Calculated properties

Task: estimate the r2SCAN ΔSCF on r2SCAN+rVV10 geometries result for a Cl atom (bonded to 3 Rh of the surface; one of 2 alike) of the adsorbed product of the step WCl4* → WCl3* + Cl* (earlier: WCl5 dissociates at its bond to Cl) on bare Rh(111) (coverage 1.01 per nm²) (remark: not checked against measurements; the product may have lower forms).
Answer: Cl 2p3/2 BE shift (after adding the work function of the surface without adsorbates, reference: Cl attached to H in HCl vapor) -3.72 eV, Cl 2p3/2 BE shift, initial-state part (adsorbate-free surface WF added, reference: Cl bonded to H in gas-phase HCl) 0.95 eV and Cl 2p3/2 BE shift due to final-state effects, referenced to Cl bound to H in HCl vapor (WF of the adsorbate-free surface added to the BE) -4.67 eV

Q: What does r2SCAN ΔSCF on r2SCAN+rVV10 geometries give for a Cl atom (bonded to Si, and to Al of the surface; one of 2 alike) of intact adsorbed SiH2Cl2 on AlN(0001) with 3/4 ML of F (1 ML = one per top-layer Al atom) (at a coverage of 1.00/nm²) (remark: not checked against measurements; the slab has an unscreened polarization field; at best metastable, as a reacted form is lower; a bond of the surface opens)?
A: The Cl 2p3/2 core-electron binding energy shift (ΔCEBE) relative to Cl bound to Si in an isolated SiH2Cl2 molecule is 0.38 eV, the initial-state term of ΔEB(Cl 2p3/2) relative to Cl attached to Si in SiH2Cl2 gas is 1.88 eV and the Cl 2p3/2 core-level shift minus its initial-state part, relative to Cl bonded to Si in gas-phase SiH2Cl2 is -1.50 eV.

Task: estimate the HSE06 ΔSCF on r2SCAN+rVV10 geometries result for a Cl atom (in Cl4Si2; bonded to Si; one of 2 alike) of reacted Si2Cl6 (split into Cl4Si2 (on Ga and N) and 2 × Cl (on Ga)) on bare, unpassivated (10-10) GaN (at a coverage of 1.01/nm²) (remark: not checked against measurements; other products may be lower).
Answer: Cl 2p3/2 core-electron binding energy shift (ΔCEBE) relative to Cl bound to Si in an isolated Si2Cl6 molecule -1.51 eV

Task: estimate the RPBE ΔSCF on r2SCAN+rVV10 geometries result for a Cl atom (bonded to 3 Co of the surface; one of 2 alike) of the adsorbed product of the step TiCl3* → TiCl2* + Cl* (earlier: TiCl4 dissociates at its bond to Cl) on bare Co(0001) (coverage 1.19 per nm²) (remark: not checked against measurements; the product may have lower forms).
Answer: Cl 2p3/2 BE shift (after adding the work function of the surface without adsorbates, reference: Cl attached to Ti in TiCl4 vapor) -2.49 eV

Task: estimate the RPBE ΔSCF on r2SCAN+rVV10 geometries result for a Cl atom (in Cl4Mo; bonded to Mo, and to 2 Ag of the surface) of the adsorbed product of the step MoCl5 → MoCl4* + Cl* on bare Ag(111) (coverage 0.87 per nm²) (remark: not checked against measurements; may be in another magnetic state; the product may have lower forms).
Answer: Cl 2p3/2 BE shift (after adding the work function of the surface without adsorbates, reference: Cl attached to H in HCl vapor) -6.06 eV

Task: estimate the RPBE ΔSCF on r2SCAN+rVV10 geometries result for a Cl atom (in Cl3Ti; bonded to Ti) of the adsorbed product of the step TiCl4 → TiCl3* + Cl* on clean Pt(111) surface (at a coverage of 0.94/nm²) (remark: not checked against measurements; the program warned about the relaxation's electronic state; the product may have lower forms).
Answer: Cl 2p3/2 BE shift (after adding the work function of the surface without adsorbates, reference: Cl attached to Ti in TiCl4 vapor) -2.35 eV

Q: What does PBEsol ΔSCF on r2SCAN+rVV10 geometries give for a Cl atom (in Cl3Ti; bonded to Ti, and to Ti of the surface) of the adsorbed product of the step O-H* + TiCl4 → O-TiCl3* + HCl on hydroxylated anatase TiO2(001) at a terminal OH coverage of 4.7 nm⁻² (at a coverage of 0.78/nm²) (remark: not checked against measurements; the real surface's full reconstruction is left out; the product may have lower forms)?
A: The Cl 2p3/2 core-electron binding energy shift (ΔCEBE) relative to Cl bound to Ti in an isolated TiCl4 molecule is -2.08 eV.

Task: estimate the r2SCAN ΔSCF on r2SCAN+rVV10 geometries result for a Cl atom (bonded to Ta, and to Hf of the surface; Cl-Ta 2.40 Å, Cl-surface Hf 2.85 Å) of intact adsorbed TaCl5 on pristine (001) facet of m-HfO2 (at a coverage of 0.95/nm²) (remark: not checked against measurements; the surface is metastable, as it has a lower form; at best metastable, as a reacted form is lower).
Answer: Cl 2p3/2 binding energy shift with respect to the mean Cl bonded to Ta in the free TaCl5 molecule (5 atoms) -1.17 eV, initial-state part of the Cl 2p3/2 BE shift, referenced to Cl bonded to Ta in gaseous TaCl5, mean over 5 such atoms 0.02 eV and chlorine 2p3/2 shift, final-state (screening) part, relative to Cl bonded to Ta in gaseous TaCl5, averaged over 5 such atoms -1.19 eV

Task: estimate the PBEsol ΔSCF on r2SCAN+rVV10 geometries result for a Cl atom (in Cl3Ti; bonded to Ti) of the adsorbed product of the step TiCl4 → TiCl3* + Cl* on bare W(110) (coverage 0.88 per nm²) (remark: not checked against measurements; the product may have lower forms).
Answer: Cl 2p3/2 BE shift (after adding the work function of the surface without adsorbates, reference: Cl attached to Ti in TiCl4 vapor) -2.75 eV

Task: estimate the HSE06 ΔSCF on r2SCAN+rVV10 geometries result for a Cl atom (in Cl2HSi; bonded to Si, and to Ga of the surface) of reacted SiHCl3 (split into Cl2HSi (on Ga and O) and Cl (on Ga)) on clean β-Ga2O3(010) surface (at a coverage of 0.73/nm²) (remark: not checked against measurements; the surface is metastable, as it has a lower form; other products may be lower).
Answer: Cl 2p3/2 core-electron binding energy shift (ΔCEBE) relative to Cl bound to Si in an isolated SiHCl3 molecule 0.08 eV

Q: What does HSE06 ΔSCF on r2SCAN+rVV10 geometries give for a Cl atom (in C10H10ClHf; bonded to Hf; accepting an H bond from O) of reacted HfCp2Cl2 (split into C10H10ClHf (on O) and Cl (on Zr)) on hydroxylated monoclinic ZrO2(-111), with 4.5 bridging OH per nm² (coverage 0.75 per nm²) (remark: not checked against measurements; other products may be lower)?
A: The core-level Cl 2p3/2 binding-energy shift (relative to Cl bonded to Hf in gaseous HfCp2Cl2) is -0.45 eV.

Q: What does r2SCAN ΔSCF on r2SCAN+rVV10 geometries give for a Cl atom (bonded to 3 Nb of the surface) of the adsorbed product of the step MoCl5 → MoCl4* + Cl* on bare Nb(110) (coverage 0.81 per nm²) (remark: not checked against measurements; the product may have lower forms)?
A: The Cl 2p3/2 BE shift (after adding the work function of the surface without adsorbates, reference: Cl attached to H in HCl vapor) is -3.29 eV, the Cl 2p3/2 BE shift, initial-state part (adsorbate-free surface WF added, reference: Cl bonded to H in gas-phase HCl) is 0.89 eV and the Cl 2p3/2 BE shift due to final-state effects, referenced to Cl bound to H in HCl vapor (WF of the adsorbate-free surface added to the BE) is -4.18 eV.

Task: estimate the PBEsol ΔSCF on r2SCAN+rVV10 geometries result for a Cl atom (in Cl3Ti; bonded to Ti) of the adsorbed product of the step TiCl4 → TiCl3* + Cl* on bare Ir(111) (coverage 0.98 per nm²) (remark: not checked against measurements; the product may have lower forms).
Answer: Cl 2p3/2 BE shift (after adding the work function of the surface without adsorbates, reference: Cl attached to Ti in TiCl4 vapor) -2.24 eV

Task: estimate the r2SCAN ΔSCF on r2SCAN+rVV10 geometries result for a Cl atom (in Cl5Si2; bonded to Si; one of 5 alike) of the adsorbed product of the step O-H* + Si2Cl6 → O-Si(SiCl3)Cl2* + HCl (SiCl3 = trichlorosilyl) on GaAs(110) with one OH on each surface Ga atom and one H on each surface As atom (at a coverage of 0.74/nm²) (remark: not checked against measurements; the surface is metastable, as it has a lower form; the product may have lower forms).
Answer: Cl 2p3/2 core-electron binding energy shift (ΔCEBE) relative to Cl bound to Si in an isolated Si2Cl6 molecule -1.17 eV, initial-state term of ΔEB(Cl 2p3/2) relative to Cl attached to Si in Si2Cl6 gas -0.24 eV and Cl 2p3/2 core-level shift minus its initial-state part, relative to Cl bonded to Si in gas-phase Si2Cl6 -0.93 eV

Task: estimate the PBEsol ΔSCF on r2SCAN+rVV10 geometries result for a Cl atom (bonded to Ti of the surface) of reacted WCl5 (split into Cl4W (on Si and Ti) and Cl (on Ti)) on clean C54 TiSi2(001) surface (at a coverage of 0.64/nm²) (remark: not checked against measurements; the thin slab distorts; the surface is metastable, as it has a lower form; other products may be lower).
Answer: Cl 2p3/2 BE shift (after adding the work function of the surface without adsorbates, reference: Cl attached to H in HCl vapor) -5.41 eV

Task: estimate the r2SCAN ΔSCF on r2SCAN+rVV10 geometries result for a Cl atom (in Cl4Si2; bonded to Si) of the adsorbed product of the step O-H* + O-Si(SiCl3)Cl2* → (O)2Si(SiCl3)Cl* + HCl (earlier: Si2Cl6 binds at O-H and loses Cl as HCl; SiCl3 = trichlorosilyl) on hydroxylated α-Al2O3(0001), with 15.3 bridging OH per nm² (coverage 0.73 per nm²) (remark: not checked against measurements; the product may have lower forms).
Answer: Cl 2p3/2 core-electron binding energy shift (ΔCEBE) relative to Cl bound to Si in an isolated Si2Cl6 molecule -2.89 eV, initial-state term of ΔEB(Cl 2p3/2) relative to Cl attached to Si in Si2Cl6 gas -1.99 eV and Cl 2p3/2 core-level shift minus its initial-state part, relative to Cl bonded to Si in gas-phase Si2Cl6 -0.90 eV